| Compound | Symmetry | System | Functional | Remark | Result |
|---|---|---|---|---|---|
| MnS<sub>2</sub> | - | two-dimensional crystal | TM | - | largest spin moment on one atom 2.941 μB |
| HfWCr4 | F-43m | Cu substituting for Cr, 1 in 16 | HSE06 | - | substitution energy -0.10 eV |
| KMoPO<sub>5</sub>Cl | P4/nmm | selenium dopant on a phosphorus site (Se<sub>P</sub>), 1 in every 4 substituted | HSE06 | doubtful: the result may have an error that comes from the set-up or the analysis | largest spin moment on one atom 0.495 μB |
| SrHOI | P63mc | (11-20) surface, 10.5 Å film | r2SCAN+D4 | - | ionization potential 5.94 eV |
| Ti3Sn | Pm-3n | In substituting for Sn, 1 in 8 | HSE06 | - | density of states within about 0.4 eV of the Fermi level 1.096 states/eV per atom |
| KMnVF<sub>6</sub> (11-20) surface | P312 | film thickness 5.5 Å | HISS | - | ionization potential 7.51 eV |
| Mn<sub>2</sub>CoRh<sub>5</sub>Al<sub>8</sub> | I4/mmm | - | MACE-MPA-0 (machine-learned potential) | - | transverse speed of sound in a polycrystal 3.623 km/s; elastic Debye temperature 506.6 K |
| CdZn4Se2Te3 | Cm | (010) surface, 6.3 Å film | optB88-vdW | doubtful: it includes the strain energy of another functional's geometry | surface energy 0.43 J/m² |
| V<sub>2</sub>Ni<sub>3</sub> (100) surface | Cmcm | film thickness 6.3 Å | PBEsol | - | density of states within about 0.2 eV of the Fermi level 1.321 states/eV per atom; spin polarisation near the Fermi level 0.13 %; largest spin moment on one atom 0.797 μB |
| Ba<sub>3</sub>ScSn<sub>2</sub>O<sub>9</sub> | P-3m1 | titanium dopant on a tin site (Ti<sub>Sn</sub>), 1 in every 6 substituted | r²SCAN | doubtful | density of states within about 0.4 eV of the Fermi level 0.531 states/eV per atom; net spin moment of the cell 2.918 μB |
| In3Ga2AlAs6 | Pm | neutral Ga interstitial, 24-atom cell, from the pure elements | HSE06 | doubtful: it includes the strain energy of another functional's geometry | formation energy 2.84 eV |
| Ba<sub>3</sub>TaN<sub>3</sub> | Cmcm | - | PBEsol | - | volume 22.5 Å³ per atom |